{"formula": "Ge4Sb2BrI", "sg": "Cm", "xc": "PBE", "energy of formation [eV per atom]": -0.03}
{"formula": "ordered In0.25Ga0.25Al0.5P", "sg": "Pmm2, No. 25", "xc": "MACE-MPA-0+D3(BJ) (machine-learned potential)", "volume [Å³ per atom]": 21.5}
{"formula": "BaSrAl7Ge", "sg": "P4mm", "case": "+1% biaxial strain in the (001) plane", "xc": "PET-OMat-S (machine-learned potential)", "energy relative to the unstrained cell [meV/atom]": 1.123, "mean in-plane stress, positive in tension [GPa]": 0.798}
{"formula": "niobium iridium germanide (NbIrGe)", "sg": "Pnma, No. 62", "case": "+0.75% biaxial strain in the (001) plane", "xc": "PBE", "calculated band gap [eV]": 0.00}
{"formula": "AlTlPAs", "sg": "Pmn2_1, No. 31", "xc": "PET-OMat-S (machine-learned potential)", "shear modulus (Hill average) [GPa]": 26.40, "Young's modulus (Hill average) [GPa]": 68.55, "Poisson's ratio (Hill average)": 0.298, "longitudinal speed of sound in a polycrystal [km/s]": 4.097, "transverse speed of sound in a polycrystal [km/s]": 2.197, "elastic Debye temperature [K]": 247.9}
{"formula": "Ni3O4 spinel", "xc": "PBEsol", "remark": "not the ground state; doubtful", "volume [Å³ per atom]": 9.2}
{"formula": "intermetallic SrInGa", "sg": "Pnma, No. 62", "xc": "PBEsol", "volume [Å³ per atom]": 25.8}
{"formula": "In3NSb2", "sg": "Immm, No. 71", "xc": "r2SCAN+rVV10", "density of states within about 0.2 eV of the Fermi level [states/eV per atom]": 0.325}